First-principles data

formula & symmetry & system & theory & remark & result \\
\hline
LaVO2S & P4/mmm & - & r2SCAN & doubtful & net moment 0.38 μB/atom \\
Ga2BP3 & Imm2 & ε_biax = -3% in the (001) plane & PBEsol & doubtful & mean electronic relative permittivity 10.93; long-wavelength refractive index (mean over directions) 3.307 \\
BaAlSiH & P3m1 & +1% biaxial strain in the (0001) plane & PBE & - & energy relative to the unstrained cell 1.703 meV/atom; mean in-plane stress, positive in tension 1.327 GPa \\
VMoN2 & P4/mmm & - & r2SCAN & doubtful & density of states within about 0.2 eV of the Fermi level 0.568 states/eV per atom; mean Fermi velocity 3.900 10⁵ m/s; spin polarisation near the Fermi level -9.04 %; largest spin moment on one atom 1.381 μB \\